Simulation summary

With DFT-PBEsol, we obtain for the (107) surface of Ni3YP3 in I4/mmm (spin-unpolarized) a γ_surf of 1.15 J/m^2.

Calculations on the (20-21) surface of Ti3Si in P6_3/mmc with DFT (r2SCAN) yield a γ_surf of 2.00 J/m^2.

Calculations on the (10-16) surface of Bi4CuNiMg2Sm2 in P3m1 with r2SCAN+rVV10 yield a γ_surf of 0.83 J/m^2.

With DFT (r2SCAN), we obtain for the (210) surface of Ni4ZrSi2 in P4_2/mnm (spin-unpolarized) a γ_surf of 2.35 J/m^2.